First-principles data

Calculations on adsorbed CH2C(CH)OH on Ru(0001) with rev-vdW-DF2 yield a net Bader charge on the adsorbate of -0.53 e, a work function change on adsorption (one adsorbate per 1.02 nm²) of -0.54 eV and a highest harmonic wavenumber of the adsorbate of 3598 cm-1.
With rev-vdW-DF2, we obtain for adsorbed CHCC on Co(0001) a net Bader charge on the adsorbate of -1.07 e, a work function change on adsorption (one adsorbate per 0.85 nm²) of -0.24 eV and a highest harmonic wavenumber of the adsorbate of 2987 cm-1.
Calculations on adsorbed CH3CH2C on Mo(110) with rev-vdW-DF2 yield a net Bader charge on the adsorbate of -0.88 e, a work function change on adsorption (one adsorbate per 1.12 nm²) of -0.28 eV and a highest harmonic wavenumber of the adsorbate of 3008 cm-1.
With rev-vdW-DF2, we obtain for surface-bound Rh(c-C(CHCH3)CHCHCHCH) on Rh (111) a net Bader charge on the adsorbate of -0.10 e, a work function change on adsorption (one adsorbate per 1.01 nm²) of -1.45 eV and a highest harmonic wavenumber of the adsorbate of 3084 cm-1.
Calculations on di-sec-butylamine adsorbed on hydroxylated α-Al2O3(0001), with 15.3 bridging OH per nm² (coverage 0.73 per nm², intact) with r2SCAN+rVV10 yield a net Bader charge on the adsorbate of 0.02 e and a vacuum level shift on adsorption of -0.12 eV.
With rev-vdW-DF2, we obtain for AlH3(N(CH3)3) adsorbed on Al-terminated θ-CuAl2(001) precovered with 15.7 Al per nm² (1.46 nm² cell) a net Bader charge on the adsorbate of -0.45 e, a work function change on adsorption of -0.95 eV and a highest harmonic wavenumber of the adsorbate of 3046 cm-1.
Calculations on SiH3Cl adsorbed on bare Ge(100), with buckled dimers (p(2×2)) (coverage 0.78 per nm², intact) with r2SCAN+rVV10 (remark: at best metastable, as a reacted form is lower in r2SCAN+rVV10) yield a net Bader charge on the adsorbate of 0.01 e and a vacuum level shift on adsorption of -0.33 eV.
With r2SCAN+rVV10, we obtain for Ta(NtBu)(NEt2)3 adsorbed on hydroxylated anatase TiO2(001), with 4.7 terminal OH per nm² (coverage 0.39 per nm², intact) (remark: the real surface's reconstruction is left out; at best metastable, as a reacted form is lower in r2SCAN+rVV10) a net Bader charge on the adsorbate of 0.16 e and a vacuum level shift on adsorption of -0.69 eV.
With r2SCAN+rVV10, we obtain for Hf(OtBu)4 adsorbed on β-Si3N4(0001) with 6.0 NH2 and 6.0 NH per nm² (coverage 0.67 per nm², intact) a net Bader charge on the adsorbate of -0.02 e and a vacuum level shift on adsorption of -0.35 eV.
With rev-vdW-DF2, we obtain for H adatom on Ir(111) precovered with 7.8 F atoms per nm² (1.03 nm² cell) a net Bader charge on the adsorbate of 0.01 e, a work function change on adsorption of -0.03 eV and a highest harmonic wavenumber of the adsorbate of 2134 cm-1.
Calculations on pyrrole adsorbed on bare W(110) (coverage 0.88 per nm², intact) with r2SCAN+rVV10 yield a net Bader charge on the adsorbate of -1.10 e and a work function change on adsorption of -1.07 eV.
With r2SCAN+rVV10, we obtain for RuO4(ads) on surface-fluorinated wurtzite-structure ZnO(10-10) with 11.9 F per 100 Å² (coverage 0.75 per nm², intact) (remark: the surface is metastable, as it has a lower form) a net Bader charge on the adsorbate of -0.08 e and a vacuum level shift on adsorption of -0.30 eV.
With r2SCAN+rVV10, we obtain for tetramethylethylenediamine adsorbed on bare Cu(111) (coverage 0.67 per nm², intact) a net Bader charge on the adsorbate of 0.07 e and a work function change on adsorption of -1.31 eV.
Calculations on CH3CH2CH2C adsorbed on Al-terminated γ-TiAl(110) with rev-vdW-DF2 yield a net Bader charge on the adsorbate of -1.80 e, a work function change on adsorption (one adsorbate per 1.37 nm²) of -0.28 eV and a highest harmonic wavenumber of the adsorbate of 3013 cm-1.
Calculations on AlCl3 adsorbed on clean cubic TaN(100) (distorted) (coverage 0.65 per nm², intact) with r2SCAN+rVV10 (remark: the thin slab distorts; the surface is metastable, as it has a lower form) yield a net Bader charge on the adsorbate of 0.04 e and a work function change on adsorption of 0.49 eV.
With r2SCAN+rVV10, we obtain for Sn(NMe2)4 adsorbed on bare RuAl(110) (coverage 1.00 per nm², intact) (remark: partly dissociated, with a bond stretched by over 18%; at best metastable, as a reacted form is lower in r2SCAN+rVV10) a net Bader charge on the adsorbate of -0.63 e and a work function change on adsorption of -1.12 eV.